Hf2PdIn (space group P4/mmm) was studied in HISS, where its lowest Γ-point phonon frequency excluding acoustic modes (imaginary reported as negative) equals 77.93 cm-1.
Within GGA-PBEsol, Zr2C (space group R-3m, rhombohedral) is found to have a (ρλ)_ab of 12.93 10⁻¹⁶ Ω m² and a product of resistivity and electron mean free path along the c direction of 22.04 10⁻¹⁶ Ω m².
Within r²SCAN, SbRhF6 (space group R-3, rhombohedral) is found to have a heat of formation of -2.06 eV/atom.
ZrGe2O6 (space group P-31m, trigonal) was studied in evGW0@PBEsol, where its calculated minimum direct band gap equals 6.041 eV.